When a neutral Ni monovacancy (VNi) (site 3 of 3) in tetragonal Ni3Si (nickel silicide) in I4/mmm, No. 139 (32-atom cell) is calculated with r²SCAN, the DOS near E_F (about ±0.4 eV) is 0.864 states/eV per atom.

We ran GGA-PBEsol on a (10-10) slab of rhombohedral BaLaTe2 (barium lanthanum telluride) in R-3m, No. 166 (4.0 Å film) and found that its surface energy σ is 0.76 J m-2.

When a neutral O interstitial defect (O(i)) in monoclinic intermetallic Pt5Ag3 in Cm, No. 8 (32-atom cell) is calculated with GGA-PBEsol, the DOS near E_F (about ±0.4 eV) is 0.726 states/eV per atom.

We ran PBEsol+DMFT on cubic MnCo2Ge (manganese cobalt germanide) in Fm-3m, No. 225 and found that its largest screened d-shell local moment in the paramagnetic phase is 3.366 Bohr magnetons and its instantaneous d-shell moment (maximum over sites) is 3.553 Bohr magnetons.

When a sheet of InPbClI2 in Cmcm (3 layers) is calculated with SOGGA, the computed lowest direct band-gap energy E_dir is 2.216 eV.

When Ni6SnGeSe8 in Imm2 is calculated with GGA-PBEsol, the DOS near E_F (about ±0.4 eV) is 0.803 states/eV per atom, the max. Γ phonon freq. (computed cell) is 254.3 cm^-1 and the enthalpy of mixing ΔH_mix from the Amm2 end members Ni3GeSe4 and Ni3SnSe4 is 2.260 meV/atom.

We ran r2SCAN+rVV10 on substitutional Sb on the As site (SbAs) (4-fold site) in monoclinic YCuAs2 (yttrium copper arsenide) in C2/m, No. 12 (1 in 16) (remark: doubtful: the cells may differ in a second way, such as a distortion that only some of them made, so their differences needn't come from the stated change) and found that its DOS near E_F (about ±0.4 eV) is 0.180 states/eV per atom.

We ran vdW-DF-C09 on a neutral Na vacancy in NaAgF6 in R-3 (32-atom cell) and found that its computed maximum bandgap in the neighbourhood of the Fermi energy is 1.253 eV and its computed energy gap between occupied and unoccupied states is 0.000 eV.